Computed values

Cd4S2SeTe (I-4, tetragonal) was studied in PBEsol (remark: without LO-TO splitting), where its top optical phonon equals 273 cm⁻¹.
MgTiTeO6 (P312, trigonal) was studied in PBEsol, where its shear modulus (Hill average) equals 61.09 GPa, its Young's modulus (Hill average) equals 157.1 GPa, its elastic constant C11 equals 269.5 GPa, its elastic constant C12 equals 126.7 GPa and its elastic constant C13 equals 58.71 GPa.
kesterite copper cadmium germanium selenide (I-4, tetragonal) was studied in SOGGA, where its volume equals 22.5 Å³ per atom.
HfPb2 (P4/nmm) was studied in HSE06, where its density of states within about 0.2 eV of the Fermi level equals 0.557 states/eV per atom.